bare TiN(100), surface Ti atom (bonded to 5 N, and to F of the adsorbate; 0.2 Å above the adsorbate-free surface's top heavy atom) beside the adsorbed product of the step MoF6 → MoF5* + F*, coverage 0.86 per nm² / r2SCAN ΔSCF on r2SCAN+rVV10 geometries (remark: its lab check passed, but had no case like this; the program warned about the relaxation's electronic state; may be in another magnetic state; the product may have lower forms; may include a change of magnetic state) / ΔBE(Ti 2p3/2) vs. the substrate peak -0.25 eV / relaxation contribution to the Ti 2p3/2 chemical shift with respect to the substrate peak -1.08 eV
isolated system of one neutral germanium atom and one neutral cadmium atom, lowest electronic state found, positive if the Cd end is positive / scalar-relativistic r2SCAN / electric dipole moment μ(r = 0.3 Å) -1.43 D / electric dipole moment μ(r = 0.4 Å) -1.89 D / electric dipole moment μ(r = 0.45 Å) -1.75 D / electric dipole moment μ(r = 0.5 Å) -1.02 D / electric dipole moment μ(r = 0.6 Å) -1.66 D / electric dipole moment μ(r = 0.7 Å) -1.86 D
isolated system of one neutral germanium atom and one neutral rhenium atom, lowest electronic state found, relative to the separate atoms / scalar-relativistic Hartree-Fock (remark: not checked against measurements) / pair potential V(r) at r = 0.8 Å 479.3 eV / pair potential V(r) at r = 0.9 Å 293.5 eV
wurtzite Al0.67Sc0.33N with P on 4.17% of the anion sites, stress-free, one quasi-random Al32Sc16P2N46 cell, single domain / HSE06 (remark: the same calculation in r2SCAN+rVV10 missed its lab check) / piezoelectric tensor component d33 14.7 pm/V / piezoelectric tensor component d31 -5.3 pm/V / piezoelectric tensor component d15 -2.5 pm/V / clamped-film piezoelectric coefficient d33,f along c 9.17 pm/V